Computed values

B0.63Sr0.37O1.32 glass by r2SCAN+rVV10 (remark: a learned potential made the glass) → v_L 4.69 km/s, shear wave velocity 2.35 km/s
silicon boron aluminum oxynitride glass (B/(Si+B+Al) = 0.19, Al/(Si+B+Al) = 0.14, N/(N+O) = 0.6) by r2SCAN+rVV10 (remark: a learned potential made the glass) → v_L 8.48 km/s, shear wave velocity 4.88 km/s
B0.6Si0.4O1.7 glass by r2SCAN+rVV10 (remark: a learned potential made the glass) → v_L 4.48 km/s, shear wave velocity 2.52 km/s
amorphous B58Ca37Al5 oxynitride with 44% N by r2SCAN+rVV10 (remark: a learned potential made the glass) → v_L 6.12 km/s, shear wave velocity 3.13 km/s
barium aluminum silicon boron oxynitride glass (Al/(Ba+Al+Si+B) = 0.33, Si/(Ba+Al+Si+B) = 0.18, B/(Ba+Al+Si+B) = 0.1, N/(N+O) = 0.34) by r2SCAN+rVV10 (remark: a learned potential made the glass) → v_L 4.70 km/s, shear wave velocity 2.46 km/s
silicon boron oxynitride glass (B/(Si+B) = 0.32, N/(N+O) = 0.5) by r2SCAN+rVV10 (remark: a learned potential made the glass) → v_L 7.85 km/s, shear wave velocity 4.47 km/s
Ca0.38B0.37Si0.25O1.44 glass by r2SCAN+rVV10 (remark: a learned potential made the glass) → v_L 5.63 km/s, shear wave velocity 3.06 km/s
amorphous Nb94Ta6 oxide by r2SCAN+rVV10 (remark: a learned potential made the glass; the cells have voids) → v_L 4.39 km/s, shear wave velocity 2.38 km/s